{"compound": "PtSSe", "space_group": "P-3m1, No. 164", "system": "ultrathin sheet, 4-layer slab", "method": "LDA", "conduction band minimum below the vacuum level [eV]": 5.46}
{"compound": "In2Tl3I5", "space_group": "C2/m, No. 12", "method": "r2SCAN", "average volume per atom [Å³/atom]": 43.3}
{"compound": "Al2Ga3NP4(010) slab", "space_group": "Cm, No. 8", "system": "5.6 Å thick film", "method": "rMS-RPBEl", "E_vac − E_VBM [eV]": 5.48}
{"compound": "Ga2In2S3Se", "space_group": "Cm, No. 8", "system": "ultrathin sheet, 1L", "method": "rev-vdW-DF2", "enthalpy of formation [eV atom⁻¹]": -0.56}